Zr2InAl [P4/mmm] by MS-B86bl -> N(E) within ~0.4 eV of E_F 0.651 states/eV per atom
Sc2MnAgC [P4/mmm], +1.5% uniaxial strain along [001] by DFT-HSE06 -> N(E) within ~0.4 eV of E_F 0.431 states/eV per atom, largest atomic spin magnetic moment 3.668 Bohr magnetons, strain energy per atom 2.112 meV atom⁻¹, uniaxial stress (+ tensile, − compressive) 2.583 GPa
CaY2Ag2Au [I4mm] by optB88-vdW -> N(E) within ~0.4 eV of E_F 0.690 states/eV per atom
Ti2AgCu [P4mm] by DFT-r2SCAN -> N(E) within ~0.4 eV of E_F 0.564 states/eV per atom
TaIrRhZn [Imm2] by DFT-HSE06 -> N(E) within ~0.4 eV of E_F 0.233 states/eV per atom
InAl5As4Bi2 [P3m1] by mTASK -> N(E) within ~0.4 eV of E_F 0.049 states/eV per atom
Ti3GaC [Pm-3m] by SCAN+rVV10 -> N(E) within ~0.4 eV of E_F 0.627 states/eV per atom
Ta [Im-3m] by r2SCAN+SOC -> N(E) within ~0.4 eV of E_F 1.318 states/eV per atom, Drude ħω_p (rms average over x, y and z) 8.712 eV, orientation-averaged ρλ product 4.346 10⁻¹⁶ Ω m²; vs measured: plasma energy = 6.2 eV
PtTe2 [P-3m1] by HSE06+D3(BJ) -> N(E) within ~0.4 eV of E_F 0.322 states/eV per atom
Ag2GeTe3 [Cm] by DFT (LDA) -> N(E) within ~0.4 eV of E_F 0.301 states/eV per atom
AgMg3Zn2 [Amm2] by OFR2 -> N(E) within ~0.4 eV of E_F 0.259 states/eV per atom, energy of mixing ΔE_mix (reference states: AgZn5 and AgMg5, both in space group P-62m) -32.85 meV atom⁻¹
CaNi4O8 [R-3m], -1.5% uniaxial strain along [0001], other dimensions held by v2-sregTM -> N(E) within ~0.4 eV of E_F 0.433 states/eV per atom, degree of spin polarisation around E_F 26.52 %, largest atomic spin magnetic moment 1.530 Bohr magnetons
Mg6HgO7 [I4/mmm] by r2SCAN+rVV10 -> N(E) within ~0.4 eV of E_F 0.026 states/eV per atom
Hf4S5Te3 [Pm], +0.8% uniaxial strain along [100] by r2SCAN+D3(BJ) -> N(E) within ~0.4 eV of E_F 0.118 states/eV per atom, strain energy per atom 0.542 meV atom⁻¹, uniaxial stress (+ tensile, − compressive) 0.854 GPa
TaSnSe2 [P-6m2] by DFT-r2SCAN -> N(E) within ~0.4 eV of E_F 0.400 states/eV per atom
Ba3SrGa4Si4 [P-6m2] by HISS -> N(E) within ~0.4 eV of E_F 0.339 states/eV per atom
Mg2ScAg [P4/mmm] by DFT-HSE06 -> N(E) within ~0.4 eV of E_F 0.501 states/eV per atom
AuAl [P4/nmm] by WC -> N(E) within ~0.4 eV of E_F 0.277 states/eV per atom
La3Y3Hg3Mg2Al [Imm2] by DFT-HSE06 -> N(E) within ~0.4 eV of E_F 0.691 states/eV per atom
NbS2 [R-3m] by HSE06+D3(BJ) -> N(E) within ~0.4 eV of E_F 0.401 states/eV per atom
Sn4Ge [I4/m] by WC (remark: doubtful: a reported test of magnetic order or of stability may not show what is said of it) -> N(E) within ~0.4 eV of E_F 0.563 states/eV per atom, maximum phonon frequency at Γ (simulation cell) 117.8 cm⁻¹
Cu2GeSeTe2 [Cmc21] by DFT-PBEsol -> N(E) within ~0.4 eV of E_F 0.309 states/eV per atom, Voigt–Reuss–Hill shear modulus 22.61 GPa, Hill-averaged Young's modulus 60.37 GPa, Voigt-Reuss-Hill Poisson ratio ν_VRH 0.335, longitudinal sound velocity v_l (polycrystalline) 3.885 km s⁻¹, v_t (polycrystal) 1.935 km s⁻¹
NbPdGa [Fmm2] by DFT-PBEsol -> N(E) within ~0.4 eV of E_F 0.410 states/eV per atom
cubic antiperovskite Fe3ZnC by WC -> N(E) within ~0.4 eV of E_F 0.949 states/eV per atom, degree of spin polarisation around E_F -41.59 %, largest atomic spin magnetic moment 1.573 Bohr magnetons